Computed values

| formula | space group | case | theory | remark | result |
|---|---|---|---|---|---|
| ordered Ga₀.₂₅Al₀.₇₅N | Cm | point defect Si_Al, site 2a at 0.5 0 0.5 | r²SCAN with HSE06 band edges | - | (0/+) charge transition level above the VBM 4.84 eV; (0/+) charge transition level below the CBM 0.05 eV |
| ordered BaSe₀.₂₅S₀.₇₅ | Cmmm | point defect V_Se | DD-RSH-CAM | further charges may be stable | (+/2+) charge transition level above the VBM 2.26 eV; (+/2+) charge transition level below the CBM 1.46 eV; (0/+) charge transition level above the VBM 3.41 eV; (0/+) charge transition level below the CBM 0.31 eV |
| Rb₂Cd(SeO₃)₂ | R3̄m | point defect N_O | r²SCAN with HSE06 band edges | - | (0/+) charge transition level above the VBM 0.98 eV; (0/+) charge transition level below the CBM 4.46 eV; (−/0) charge transition level above the VBM 2.35 eV; (−/0) charge transition level below the CBM 3.10 eV |
| Ba2InO3F | P4/nmm | S on F's site | r²SCAN with HSE06 band edges | further charges may be stable | (−/0) charge transition level above the VBM 0.63 eV; (−/0) charge transition level below the CBM 2.99 eV |